Crystal  System  Theory  Remark  Shortest Mo-Mo distance within the cluster [Å]  Shortest distance to a surface F atom [Å]  Net Bader charge on the cluster [e]  Net Hirshfeld spin moment on the cluster [μB]  Adhesion energy against the free cluster frozen in this shape (positive if bound) [eV]
Mo_2/F-TiN(111) (full F layer on the next N sites)  lowest-energy flat-lying configuration  r2SCAN+rVV10  an idealized termination  2.00  2.53  0.22  0.1  0.40